DFT results

| Compound | Symmetry | System | Theory | Result |
|---|---|---|---|---|
| Pd3S4 | Fd-3m | - | PBEsol+DMFT at 600 K with a fixed double counting, paramagnetic | paramagnet's gap by DMFT 0.0 eV; mass enhancement by DMFT 1.07; electronic heat capacity coefficient γ by DMFT, per formula unit 5.4 mJ/(mol K²); largest instantaneous local moment along one axis by DMFT 1.01 μB; paramagnet's largest lasting local moment along one axis by DMFT 0.04 μB |
| MgReN3 | Cc | - | r²SCAN | shear modulus 25 GPa; Young's modulus 68 GPa |
| Fr2Nd2MgCdPo6 | Amm2 | - | r2SCANh | density 6.83 g/cm³ |
| BaFeLaMoO₆ | Amm2 | - | r2SCAN+U | density 6.71 g/cm³ |
| AsSc₄Te₃ | Cmmm | - | r²SCAN | magnetic moment 0.00 μB/atom |
| CrCuO₄Ti | P31m | - | r2SCAN+U | calculated least direct gap 1.22 eV |
| B₂CTaV | P3m1 | - | r²SCAN | bulk modulus 308 GPa |
| F₁₃InZr₃ | P3̄m1 | - | r2SCAN+rVV10 | shear modulus 24 GPa; Young's modulus 61 GPa |
| Bi₂Ni₂S₅ | C2/m | - | r2SCAN+rVV10 | largest atomic moment 1.34 μB; magnetisation 0.00 T |
| Hg2PoTe | Cmmm | (100) surface | r2SCAN+rVV10 | surface energy 0.19 J/m2 |
| Mn₄Si | Pm3̄m | - | r²SCAN | shear modulus 27 GPa; Young's modulus 70 GPa |
| Ge₄Ni | R3̄m | - | r²SCAN | formation energy -0.01 eV/atom |
| MgS | P4₂/mmc | - | DD-RSH-CAM | calculated excess of the least direct gap over the band gap by DD-RSH-CAM 0.20 eV |
| Cu₃InO₆ | P3̄m1 | - | r²SCAN | volume 11.0 Å³/atom |
| ordered BeGa₀.₅Al₂.₅SiN₅ | P2₁ | - | r²SCAN | density 3.59 g/cm³; energy above competing phases 34 meV/atom |
| B₇Cl₆CoMnMo₄N₇NiS₆Se₂ | P3 | - | HSE | calculated band gap 1.68 eV |
| AlCo₃Hf₂ | P6₃/mmc | - | r²SCAN | bulk modulus 158 GPa |
| BiGeO₅Sn | P2₁ | - | r2SCAN+rVV10 | density 6.83 g/cm³; energy above competing phases 103 meV/atom; cohesive energy 4.68 eV/atom |
| LiTcO4 | Cmcm | - | the RPA on the volume (on r2SCAN's orbitals) | volume by the RPA 12.93 Å³ per atom |
| ScGe3N5 | P21/m | no spin | r²SCAN | density 4.95 g/cm³; cohesive energy 4.95 eV/atom |
| Au₅Ca | F4̄3m | - | r²SCAN | density 14.38 g/cm³; cohesive energy 3.64 eV/atom; states at Fermi level 0.248 per eV per atom |
| C₂₆H₂₆O₂N₁₀S₁₄ | P1̄ | (011) face | r2SCAN+D4 | ionization potential 4.23 eV |
| GeIr2O5 | P21/c | - | r²SCAN | volume 10.5 Å³/atom |
| GaGe3N5 | C2/m | - | r²SCAN | volume 13.2 Å³/atom |